DFT results

Formula & Symmetry & System & Theory & Remark & Result \\
\hline
FePdSb₄ & #14 & (001) slab, 12.8 Å film & PET-OMat-S (machine-learned potential) & - & surface energy 0.30 J/m² \\
WGe2 & Pnma & (100) surface, 6.4 Å film & PBEsol & - & density of states within about 0.2 eV of the Fermi level 0.661 states/eV per atom \\
Sn₂SrTe₃ & #164 & (112̄0) slab, 9.0 Å film & r2SCAN & - & electron affinity 3.01 eV \\
Ag₂HgSe₄Sn & #31 & - & HSE06 & - & computed widest gap near the Fermi level 0.495 eV; computed gap between filled and empty levels 0.495 eV \\
InO₄W & #14 & S-on-O substitution (S_O) (2-fold site), 1 in 16 & vdW-DF & doubtful: it includes the strain energy of another functional's geometry & substitution energy 3.26 eV \\
TiCu3Al2 & P63/mmc & (10-10) surface, 10.6 Å film & LDA & doubtful: it includes the strain energy of another functional's geometry & surface energy 2.14 J/m² \\
PtPd2Ni4 & R3m & - & r2SCAN & - & volume 12.9 Å³ per atom \\
ordered Ba₀.₅Sr₀.₅SnF₆ & #166 & - & PET-MAD-S 1.6 (machine-learned potential) & - & bulk modulus 59 GPa \\
ordered ZrTaSe₃.₅S₀.₅ & #156 & far pair & PET-OMAD-S (machine-learned potential) & doubtful: it includes the strain energy of another functional's geometry & interaction energy of the pair (negative for attraction) -0.097 eV \\
Ag₂AlF₆K & #148 & Hg-on-Al substitution (Hg_Al), 1 in 4 & HSE06 & - & computed widest gap near the Fermi level 3.430 eV; computed gap between filled and empty levels 0.000 eV; net spin moment of the cell 1 μB; largest spin moment on one atom 0.146 μB \\
As₂CuIn₃Te₂ & #115 & Mn-on-Cu substitution (Mn_Cu), 1 in 4 & r2SCAN+rVV10 & doubtful & substitution energy -0.30 eV \\
Cl₂Cs₂F₄Ti & #12 & (010) slab, 10.3 Å film & LDA & - & computed band gap 3.05 eV \\
Pb₂Se₂SnTe₂Zn & #2 & - & r2SCAN & - & volume 28.8 Å³ per atom \\
ordered Hf₀.₅Ti₀.₅MoN₂ & #12 & - & r2SCAN & - & formation energy -1.03 eV per atom \\
AgPt₄Zn₅ & #123 & (110) slab, 8.0 Å film & PET-OMAD-S (machine-learned potential) & - & surface energy 1.56 J/m² \\
MgBi2F12 & P-1 & sheet, 1 layer & HSE06+D3 & - & ionization potential 12.27 eV \\
ReS₆TaW & #8 & free-standing 2D crystal, 1 layer & r2SCAN & - & electron affinity 4.50 eV \\
Br₂Cs₂I₄Nb & #12 & - & PET-OMat-S (machine-learned potential) & - & bulk modulus 6 GPa \\
Al₆AsP₃Sb₂ & #156 & neutral antisite P on the As sublattice (P_As), 48-atom cell & EV93 & - & computed widest gap near the Fermi level 0.434 eV; computed gap between filled and empty levels 0.434 eV \\
Pt5Al3 & Pbam & - & LDA & - & density of states within about 0.4 eV of the Fermi level 0.293 states/eV per atom \\
ordered Hg₀.₂Zn₀.₈S₀.₂Te₀.₈ & #160 & - & HSE06 & - & lattice constant a 4.308 Å; lattice constant c 52.89 Å; density 5.887 g/cm³; mean distance to the nearest neighbour 2.589 Å; shortest distance between two atoms 2.343 Å \\
gamma′-Fe₃NPt & - & C-on-N substitution (C_N), 12.5% C & r2SCAN & - & density of states within about 0.4 eV of the Fermi level 0.683 states/eV per atom; spin polarisation near the Fermi level -73.41 %; net spin moment of the cell 70.75 μB; largest spin moment on one atom 2.800 μB \\
LaPd₆Sc & #123 & neutral vacancy on the Sc sublattice (V_Sc), 32-atom cell & r2SCAN & - & density of states within about 0.4 eV of the Fermi level 0.614 states/eV per atom \\
I₆Na₂Tc & #148 & free-standing 2D crystal, 1 layer & LDA & - & density of states within about 0.2 eV of the Fermi level 1.490 states/eV per atom \\